According to HSE06, vanadium substituting for Si neighboring Ga substituting for Si in 4H-SiC (space group P63mc) (4H polytype, charge -1, spin 1/2, on the hexagonal site of Si and the quasi-cubic site of Si, about Cs symmetry, nucleus: C with 3 Si at 1.86 to 1.88 Å and 1 V at 1.98 Å, 1.98 Å from the atom with the most spin) has a principal ¹³C hyperfine coupling constant of smallest magnitude of -17.0 MHz, a principal ¹³C hyperfine coupling constant of intermediate magnitude of -18.5 MHz, a ¹³C hyperfine principal value A_zz (largest in magnitude) of -20.4 MHz and a core-polarization contribution to the ¹³C isotropic hyperfine coupling constant of 3.22 MHz.

According to HSE06, a substitutional Li dopant in diamond (C) (charge +1, spin 1, about C3v symmetry, nucleus: C with 3 C at 1.51 Å and 1 Li at 2.24 Å, 2.78 Å from the atom with the most spin) (remark: may be spin-contaminated) has a principal ¹³C hyperfine coupling constant of smallest magnitude of -18.8 MHz, a principal ¹³C hyperfine coupling constant of intermediate magnitude of -18.8 MHz, a ¹³C hyperfine principal value A_zz (largest in magnitude) of -71.5 MHz and a core-polarization contribution to the ¹³C isotropic hyperfine coupling constant of 20.5 MHz.